Simulation summary

Formula; Space group; Case; Functional; Remark; Result
Sb2AsS2; C2/m; Al substituting for S (3-fold site), 5% Al; rVV10; -; "unit cell dimension a 11.10 Å; unit cell dimension b 4.060 Å; c lattice constant 12.72 Å; average of the 3 shortest interatomic distances from the doping site 2.777 Å; change in cell volume per atom 0.558 %"
In₂AlPAs₂; Pm; -; PBEsol; -; enthalpy of formation -0.3 eV/atom
Fe₆Ga; R3̄m; -; r²SCAN; -; "unit cell dimension a 4.075 Å; c lattice constant 17.41 Å; volumetric mass density 8.055 g/cc; mean distance to the closest neighbouring atom 2.442 Å; closest atom–atom distance 2.409 Å"
Mg2YAs2; -; (11-20) film, about 11 Å thick (on the ordered crystal's own axes), with In for the outermost Mg; PBEsol; -; calculated band-gap energy 0.0 eV
Ca₂Mg₃Y; P4/mmm; -; r²SCAN; -; average DOS within approximately ±0.2 eV of the Fermi level 0.919 states/eV per atom
(001)-oriented Ca₅Se₄Te surface; I4/m; t_film = 11.9 Å; HSE12+SOC; -; IP 5.3 eV
sudovikovite (platinum diselenide); -; -; HSE06+D3(BJ); doubtful: it relaxed to a cell whose proportions differ from the given one's by over 8%; average DOS within approximately ±0.4 eV of the Fermi level 0.194 states/eV per atom
ScAlNb₂O₈; Cm; -; HSE06; -; "calculated max. energy gap near E_F 4.954 eV; calculated energy separation between the highest filled and lowest empty states 4.954 eV"
(110)-oriented Cs₂NaTiBr₆ surface; Fm3̄m; t_film = 11.5 Å; LDA; doubtful: it includes the strain energy of another functional's geometry; surface energy γ 0.3 J m⁻²
SnGeTe2S2; C2; -; LDA; -; E_mix (ref. SnGeS₄ and SnGeTe₄, both I4̄) 18.22 meV/atom
La3TiSb5; P63/mcm; Mg substituting for Ti, 1 in 4; r²SCAN; -; "unit cell dimension a 9.602 Å; c lattice constant 6.373 Å; average of the 8 shortest interatomic distances from the doping site 3.002 Å; change in cell volume per atom 0.576 %"
MgSeO4; Pnma; P substituting for O (site 3 of 3), 1 in 32; LDA; -; "net spin magnetisation per cell 1 μ_B; maximum local spin moment 0.828 μ_B"
TiNb₄C₄; I4/m; -; PET-OMat-S (machine-learned potential); -; volume per atom 12 Å3/atom
(001)-oriented NbCo surface; Pnma; t_film = 7.5 Å; GAM; -; work function Φ 3.9 eV
Nb₃CoC₄; Pm3̄m; -; PBEsol; -; enthalpy of formation -0.2 eV/atom
Na₃LiB₄C₄; P6̄m2; -; r²SCAN; -; bulk modulus B_0 146 GPa